Computed values

rVV10 run on trigonal HfNb2Au9 (P-3m1) (remark: doubtful: a missing or small moment may come from starting with too little spin, or none) finished: mean density of states in a window of roughly ±0.4 eV centred on E_F = 1.427 states/eV per atom
rVV10 run on tetragonal FeBe3 (P4/mmm) (remark: not the ground state) finished: mean density of states in a window of roughly ±0.4 eV centred on E_F = 0.511 states/eV per atom, highest spin moment of any atom = 1.127 μ_B
r2SCAN+D3(BJ) run on YSn (P21/m) finished: mean density of states in a window of roughly ±0.4 eV centred on E_F = 0.508 states/eV per atom
GGA-PBEsol run on orthorhombic Y2PtAl (Amm2) finished: mean density of states in a window of roughly ±0.4 eV centred on E_F = 0.895 states/eV per atom
r²SCAN run on tetragonal Ca2IrInN (P4/mmm) finished: mean density of states in a window of roughly ±0.4 eV centred on E_F = 0.447 states/eV per atom
GGA-PBEsol run on tetragonal Cu5InF8 (I-4) (remark: doubtful) finished: mean density of states in a window of roughly ±0.4 eV centred on E_F = 0.288 states/eV per atom
vdW-DF2 run on monoclinic Cu4SnPbSe6 (Cm) finished: mean density of states in a window of roughly ±0.4 eV centred on E_F = 0.564 states/eV per atom
r2SCAN+SOC run on hexagonal V3GaC2 (P63/mmc) finished: mean density of states in a window of roughly ±0.4 eV centred on E_F = 0.512 states/eV per atom